HSE gives the (100) face of copper indium aluminum selenide Cu2InAlSe4 [I-42m, tetragonal] (5.7 Å thick film) a computed band gap of 1.72 eV. HSE12 predicts that the (10-10) face of MnNi3Zn2 intermetallic [P-3m1, trigonal] (3.5 Å thick film) has a computed band gap of 0.00 eV. HSE gives the (001) face of lutetium titanium oxide Lu2TiO5 [Cmcm, orthorhombic] (5.1 Å thick film) a computed band gap of 3.85 eV. HSE predicts that a slab model of the (110) surface of Ba2CaTeO6 (thickness ~12 Å, S replacing the outermost O atoms) has a computed band gap of 1.79 eV. r²SCAN+SOC gives the (10-10) surface of Zr3RuZn2 [P-3m1] (15.9 Å film) a computed band gap of 0.00 eV. HSE gives NiPS [Pca21] a computed band gap of 0.00 eV. mBEEF predicts that scandium monoantimonide [P63/mmc, hexagonal] has a computed band gap of 0.00 eV. LDA predicts that AgCu3 intermetallic [P4/nmm, tetragonal] has a computed band gap of 0.00 eV.